DFT results

compound; symmetry; case; functional; remark; result
WSi2; I4/mmm; interstitial F, most stable site, F taken from HF with release of H2; PBEsol on rescaled r2SCAN geometries; not checked against measurements; "heat of solution without zero-point correction 5.72 eV; impurity solution energy after r2SCAN zero-point correction 5.69 eV"
tantalum nitride; P-6m2, #187; Pt substitutional on N; r²SCAN; not checked against measurements; heat of solution of platinum (references: bulk Pt, N2) 10.27 eV
excess Ag atom in non-crystalline Al3O3N; -; charge +2, Fermi level at mid-gap, mean over cells' lowest sites; HSE06 on r2SCAN geometries; "not checked against measurements; a learned potential made the glass; charge or spin leaves the guest in some cells"; E_sol vs. isolated Ag atom 0.62 eV
zirconium diboride; P6/mmm, #191; Mn substitutional on B; optB86b-vdW on r2SCAN geometries; "not checked against measurements; may not be converged with the cell's size"; heat of solution of manganese (references: bulk Mn and bulk B) 4.79 eV
titanium monosilicide; Pnma, #62; K substitutional on Ti; r²SCAN; not checked against measurements; heat of solution of potassium (references: bulk K and bulk Ti) 6.22 eV
an extra Mo atom in amorphous TeO2; -; charge +4, Fermi level at mid-gap, mean over cells' lowest sites; PBEsol on r2SCAN geometries; "not checked against measurements; a learned potential made the glass"; "E_sol vs. bulk Mo -1.09 eV; E_sol vs. isolated Mo atom -8.21 eV"
vanadium nitride; P-6m2, #187; Ni substitutional on vanadium, rich limits set by the pure elements or spontaneous vacancies, ignoring other compounds; PBEsol on r2SCAN geometries; not checked against measurements; "Ni impurity formation energy in the V-rich limit, referenced to bulk Ni 3.94 eV; Ni impurity formation energy in the N-rich limit, referenced to bulk Ni 1.19 eV"
an extra Be atom in fluorosilicate glass (SiOF) with 7% F; -; charge +2, Fermi level at mid-gap, mean over cells' lowest sites; HSE06 on r2SCAN geometries; "not checked against measurements; the glass is a bond-switching model"; E_sol vs. isolated Be atom -2.77 eV
AlIr; Pm-3m, #221; Rh substitutional on Ir; r²SCAN; "not checked against measurements; the ideal crystal is unstable in this method"; heat of solution of rhodium (references: bulk Rh and bulk Ir) -0.28 eV
titanium nitride; Fm-3m, #225; Sb interstitial defect; optB86b-vdW on r2SCAN geometries; "not checked against measurements; it pushes an atom of N off its site"; E_sol(Sb) vs. bulk Sb 14.14 eV
Ta5N6; P63/mcm, #193; Ga substitutional on N; PBEsol on r2SCAN geometries; not checked against measurements; heat of solution of gallium (references: bulk Ga, N2) 4.54 eV
NbSi2; P6222; Au on Si's site; RPBE on r2SCAN geometries; not checked against measurements; heat of solution of gold (references: bulk Au and bulk Si) 1.63 eV
molybdenum monocarbide; P-6m2, #187; Ta substitutional on Mo, rich limits set by the pure elements or spontaneous vacancies, ignoring other compounds; r²SCAN; not checked against measurements; "Ta impurity formation energy in the Mo-rich limit, referenced to bulk Ta -0.27 eV; Ta impurity formation energy in the C-rich limit, referenced to bulk Ta -0.70 eV"
tantalum; Im-3m, #229; Ar interstitial defect, most stable site, Ar next to 6 Ta, Ar taken from Ar gas; r2SCAN+rVV10 on rescaled r2SCAN geometries; not checked against measurements; "heat of solution without zero-point correction 8.46 eV; impurity solution energy after r2SCAN zero-point correction 8.52 eV"
AlTi2N; P63/mmc, #194; Mn substitutional on Ti; RPBE on r2SCAN geometries; not checked against measurements; heat of solution of manganese (references: bulk Mn and bulk Ti) 1.81 eV
aluminum; Fm-3m, #225; substitutional Bi dopant; PBEsol on r2SCAN geometries; not checked against measurements; E_sol(Bi) vs. bulk Bi 1.65 eV
osmium; P63/mmc, #194; F interstitial defect, most stable site, F next to 4 Os, F taken from HF with release of H2; PBEsol on rescaled r2SCAN geometries; not checked against measurements; "heat of solution without zero-point correction 8.08 eV; impurity solution energy after r2SCAN zero-point correction 8.08 eV"
added yttrium atom in amorphous SiO2 with OH/Si = 1/6; -; charge 0, mean over cells' lowest sites; r2SCAN+rVV10 on r2SCAN geometries; "not checked against measurements; the glass is a bond-switching model"; "E_sol vs. bulk Y -1.69 eV; E_sol vs. isolated Y atom -6.03 eV"
an extra Ge atom in amorphous silicon oxycarbide with 9% C and no H; -; charge 0, mean over cells' lowest sites; r2SCAN+rVV10 on r2SCAN geometries; "not checked against measurements; the glass is a bond-switching model"; "E_sol vs. bulk Ge 1.42 eV; E_sol vs. isolated Ge atom -2.64 eV"
iridium monosilicide; Pnma, #62; Nb substitutional on Ir, rich limits set by the pure elements or spontaneous vacancies, ignoring other compounds; RPBE on r2SCAN geometries; not checked against measurements; "Nb impurity formation energy in the Ir-rich limit, referenced to bulk Nb 0.74 eV; Nb impurity formation energy in the Si-rich limit, referenced to bulk Nb -0.58 eV"
Nb2N; P-31m; La on Nb's site, rich limits set by the pure elements or spontaneous vacancies, ignoring other compounds; optB86b-vdW on r2SCAN geometries; not checked against measurements; "La impurity formation energy in the Nb-rich limit, referenced to bulk La 2.59 eV; La impurity formation energy in the N-rich limit, referenced to bulk La 1.01 eV"
excess Mg atom in non-crystalline Si4O5N2; -; charge +1, Fermi level at mid-gap, mean over cells' lowest sites; HSE06 on r2SCAN geometries; "not checked against measurements; a learned potential made the glass"; E_sol vs. isolated Mg atom -1.29 eV
titanium disilicide; Fddd, #70; Cr substitutional on Si, rich limits set by the pure elements or spontaneous vacancies, ignoring other compounds; RPBE on r2SCAN geometries; not checked against measurements; "Cr impurity formation energy in the Ti-rich limit, referenced to bulk Cr 0.96 eV; Cr impurity formation energy in the Si-rich limit, referenced to bulk Cr 1.73 eV"
molybdenum mononitride; Pnma, #62; Li substitutional on Mo, rich limits set by the pure elements or spontaneous vacancies, ignoring other compounds; optB86b-vdW on r2SCAN geometries; "not checked against measurements; the perfect host can distort, which makes this less sure"; "Li impurity formation energy in the Mo-rich limit, referenced to bulk Li -0.77 eV; Li impurity formation energy in the N-rich limit, referenced to bulk Li -1.85 eV"